Computed values

With r²SCAN+rVV10, we obtain for Cs single atom on defective free-standing 1H-WSe₂ monolayer with a four-atom vacancy (1 W + 3 neighbouring Se) cut from the upper side (TS for passing through the sheet) (remark: the saddle is unconfirmed) a distortion energy of the sheet of 2.55 eV. Calculations on Cs single atom on defective free-standing 1H-WS₂ monolayer with a four-atom vacancy (1 W + 3 neighbouring S) cut from the upper side (TS for passing through the sheet) with r²SCAN+rVV10 yield a distortion energy of the sheet of 3.13 eV.